Formula; Symmetry; Functional; Density [g/cm³]; Mean distance to the nearest neighbour [Å]; Lattice constant a [Å]; Lattice constant b [Å]; Lattice constant c [Å]; Β of the conventional cell [°]
Sb2Cl3Br3; Pm; PBE+D3(BJ); 3.695; 2.747; 6.590; 7.067; 11.38; 90.92